Calculated properties

| Compound | Symmetry | Case | Functional | Remark | Result |
|---|---|---|---|---|---|
| CSi | F-43m | intrinsic stacking fault (ISF) on (111), p-type, carrier concentration 2×10²⁰ cm⁻³ | PBEsol on r2SCAN geometries | not checked against measurements | planar fault energy -4.9 mJ/m² |
| V_O with added N near the a-Al2O3/a-InGaZnO4 interface | - | 2.4 Å from interface 1 on the amorphous InGaZnO4 side | DFT (r2SCAN) | one site in one model; a nearby site is lower; a lower state of another sort isn't counted; a lower structure may be missing; not checked against measurements | energy required to remove the N atom to a free atom, with the Fermi level at the CBM of amorphous InGaZnO4 4.46 eV |
| monoclinic ZrO2 | P21/c | La on Zr's site, charge 0, spin 1/2, about C1 symmetry, nucleus: Zr with 7 O at 2.03 to 2.33 Å, 3.93 Å from the atom with the most spin | hybrid DFT (HSE06) | a lower, rearranged state exists; the isotropic part lacks core polarization | b(⁹¹Zr) (axial hf coupling, A∥ = a + 2b) -3.74 MHz |
| gas-phase dissociative electron attachment e⁻ + GeMe2(vinyl) → GeMe(vinyl) + CH3⁻ | - | - | PBE0-D3(BJ)//ωB97X-D3(BJ) | not checked against measurements | thermochemical threshold Eth(0 K) 2.14 eV |
| amorphous InGaO_x (In/Ga = 3/1) | - | O atom (neighbours Ga at 1.82 Å (which has 4 O), In at 2.13 Å (6 O), In at 2.28 Å (6 O)), defect-free, melt-quenched sample 3, broadened by 1 eV, energy scale aligned to the experimental peak of ZnO | r2SCAN with a full core hole | not checked against measurements; a learned potential made the glass | cross section at the 1st of 3 maxima in the O K-edge NEXAFS spectrum 0.96 Mb; σ_peak (O K-edge, 2nd of 3 peaks) 0.91 Mb; peak absorption cross section σ_peak at the oxygen K edge (3rd peak out of 3) 0.32 Mb |
| beta-Ga2O3 | C2/m | iron on the gallium site, Ga sublattice position coordinated by 6 O atoms, mean separation 2.00 Å, total spin magnetization 4 μB (charge state +1), 5 μB (charge state 0) | DFT (r2SCAN) | the spin is unsure; such energies were too low in their lab check | vertical emission energy for radiative capture of an electron by the defect in charge state +1 1.48 eV |
| Pb⁻ production from gas-phase PbBr by electron attachment with Br atom loss | - | - | ωB97M-V//ωB97X-D3(BJ) | not checked against measurements | thermochemical threshold Eth(0 K) 2.34 eV |
| non-crystalline In–Ga–Zn oxide with [In]:[Ga]:[Zn] = 5:1:6 | - | In atom (bonded to 6 O; 3.98 Å from the defect) at an O vacancy (charge 0; the missing O was bonded to 2 In and 2 Zn; nearest metals Zn at 2.1 Å, In at 2.3 Å, Zn at 2.3 Å, In at 2.5 Å and Zn at 2.9 Å) | DFT (r2SCAN) | such values missed their lab check, which had only other elements; a learned potential made the glass; it may ionize in a larger cell; the sign means little, as η is near 1 | ¹¹⁵In quadrupolar coupling constant C_Q -131 MHz; EFG tensor asymmetry 0.94 |
| gaseous BMe2(StBu) | - | name: (tert-butanethiolato)dimethylborane | ωB97M-V without VV10//ωB97X-D3(BJ) | - | molecular dipole moment 1.51 D |
| amorphous InGaZnO4 (cooled at 270 K/ps) | - | O atom (bonded to 1 In and 2 Ga; 3.00 Å from the defect) at an O vacancy (charge +2; the missing O was bonded to 2 In and 1 Ga; nearest metals Ga at 1.9 Å, In at 2.4 Å, In at 2.6 Å, Ga at 3.5 Å and Ga at 3.5 Å) | LAK on r2SCAN geometries | such values missed their lab check; a learned potential made the glass | ¹⁷O quadrupolar coupling constant C_Q 5.97 MHz |
| HfZrO4 | Cmmm | Fe on Hf's site | r2SCAN with HSE06 band edges | less sure for a partly filled d or f shell; a charge may not be stable; the host's gap may be too narrow; this method missed its lab check | charge-state transition level (1+/0) referenced to the VBM 1.06 eV; charge-state transition level (1+/0) under the CBM 4.23 eV; charge-state transition level (0/1-) referenced to the VBM 1.20 eV; charge-state transition level (0/1-) under the CBM 4.10 eV |
| Al in place of Hf at the 180° domain wall on (010) in polar orthorhombic (Pca21) HfO2 | - | with the tetragonal pattern reversed and the polar layers in register, which is locally Pbca, charge -1, defect at (0, 0, 0) of the non-polar parent's cell, one defect per 53 Å² of wall | r2SCAN on r2SCAN+rVV10 geometries | not checked against measurements; uncorrected for its images' field, which can attract the wall | defect–wall interaction energy, with attraction counted as positive 0.012 eV; abs(ΔE) between the two domains 0.000 eV |
| aqueous cleavage of the Si-Si bond of Si(OH)3-SiH2CH3 (a cluster model of carbon-doped silicon) by OH⁻ | - | 1 M etchant, 3 more waters treated explicitly, associative channel | LC-ωPBE-D3(BJ)/SMD//B3LYP-D4 | this method missed its lab check; the change with temperature is unreliable; B3LYP-D4 and ωB97M-V disagree, so the saddle may be misplaced | log₁₀(k_TST/s⁻¹) per bond (80 °C, [etchant] = 1 M) 2.4 |
| alpha-quartz O2Si | P3221 | carbon-gallium pair (C_Si–Ga_Si), charge -1, C1 symmetry, local vibrational mode: the highest of 5, mainly a stretch of O-C | DFT (r2SCAN) | its lab check passed, but had no case like this; may lie within the host's longitudinal optical band | harm. freq. 1239 cm⁻¹ |
| gaseous Hacac | - | name: acetylacetone (enol) | ωB97X-D3(BJ) | - | shortest distance between bonded carbon and hydrogen atoms 1.090 Å; longest C–H bond length 1.101 Å; length of the shortest C-C bond 1.371 Å; longest bond distance R(C–C) 1.511 Å; shortest distance between bonded carbon and oxygen atoms 1.244 Å; longest C–O bond length 1.325 Å |
| gas-phase dissociative electron attachment e⁻ + SiMe2(OMe) → SiMe2 + OCH3⁻ | - | - | CCSD(T)//ωB97X-D3(BJ) | not checked against measurements | thermochemical threshold Eth(0 K) 2.23 eV |